* RbMnO4 (space group Pnma), holes: r²SCAN with spin–orbit coupling (remark: The holes are so heavy that they may hop rather than move in bands, which the calculation assumes) Seebeck coefficient at 600 K (doping 1e+18 per cm³) 835 μV/K, Seebeck coefficient at 600 K (doping 1e+19 per cm³) 636 μV/K, Seebeck coefficient at 600 K (doping 1e+20 per cm³) 438 μV/K, Seebeck coefficient at 600 K (doping 1e+21 per cm³) 244 μV/K
* thortveitite (Sc2Si2O7) (space group C2/m), electrons: r²SCAN with spin–orbit coupling Seebeck coefficient at 600 K (doping 1e+18 per cm³) -680 μV/K, Seebeck coefficient at 600 K (doping 1e+19 per cm³) -482 μV/K, Seebeck coefficient at 600 K (doping 1e+20 per cm³) -287 μV/K, Seebeck coefficient at 600 K (doping 1e+21 per cm³) -116 μV/K
* Ga5P3Se3 (space group Pmm2), electrons: r²SCAN with spin–orbit coupling Seebeck coefficient at 600 K (doping 1e+18 per cm³) -442 μV/K, Seebeck coefficient at 600 K (doping 1e+19 per cm³) -258 μV/K, Seebeck coefficient at 600 K (doping 1e+20 per cm³) -148 μV/K, Seebeck coefficient at 600 K (doping 1e+21 per cm³) -82 μV/K
* hexagonal Ba$_3$BO$_3$As (space group P6$_3$/mmc, hexagonal), electron transport: HSE06 with spin–orbit coupling Seebeck coefficient at 600 K (doping 1e+18 per cm³) -684 μV/K, Seebeck coefficient at 600 K (doping 1e+19 per cm³) -486 μV/K, Seebeck coefficient at 600 K (doping 1e+20 per cm³) -293 μV/K, Seebeck coefficient at 600 K (doping 1e+21 per cm³) -133 μV/K
* monoclinic CuH$_{10}$C$_{10}$P$_2$O$_2$I (space group C2, monoclinic), positive charge carriers (holes): HSE06 with spin–orbit coupling Seebeck coefficient at 600 K (doping 1e+18 per cm³) 660 μV/K, Seebeck coefficient at 600 K (doping 1e+19 per cm³) 461 μV/K, Seebeck coefficient at 600 K (doping 1e+20 per cm³) 260 μV/K, Seebeck coefficient at 600 K (doping 1e+21 per cm³) 41 μV/K
* orthorhombic Ti$_2$MgO$_5$ (space group Cmc2$_1$, orthorhombic), positive charge carriers (holes): HSE06 with spin–orbit coupling Seebeck coefficient at 600 K (doping 1e+18 per cm³) 782 μV/K, Seebeck coefficient at 600 K (doping 1e+19 per cm³) 584 μV/K, Seebeck coefficient at 600 K (doping 1e+20 per cm³) 386 μV/K, Seebeck coefficient at 600 K (doping 1e+21 per cm³) 197 μV/K
* Bi2(SO4)3 (space group R-3), holes: r²SCAN with spin–orbit coupling (remark: The holes are so heavy that they may hop rather than move in bands, which the calculation assumes) Seebeck coefficient at 600 K (doping 1e+18 per cm³) 816 μV/K, Seebeck coefficient at 600 K (doping 1e+19 per cm³) 618 μV/K, Seebeck coefficient at 600 K (doping 1e+20 per cm³) 419 μV/K, Seebeck coefficient at 600 K (doping 1e+21 per cm³) 217 μV/K
* AgAuF4 (space group I4/mcm), electrons: HSE06 with spin–orbit coupling Seebeck coefficient at 600 K (doping 1e+18 per cm³) -753 μV/K, Seebeck coefficient at 600 K (doping 1e+19 per cm³) -555 μV/K, Seebeck coefficient at 600 K (doping 1e+20 per cm³) -359 μV/K, Seebeck coefficient at 600 K (doping 1e+21 per cm³) -179 μV/K